crystal, case, functional, remark, quadrupole coupling C_Q of ¹⁷O [MHz]
reduced-density amorphous InGaZnO4 (ρ = 5.53 g cm⁻³), "O atom (bonded to 2 Ga and 1 Zn; 2.57 Å from the defect) at interstitial H (charge -1; as H on metal; nearest metals Zn at 1.6 Å, Ga at 2.0 Å, Zn at 3.0 Å, Zn at 3.1 Å and In at 3.2 Å)", HSE06 on r2SCAN geometries, such values missed their lab check; a learned potential made the glass; usually not the lowest form at this charge, 5.87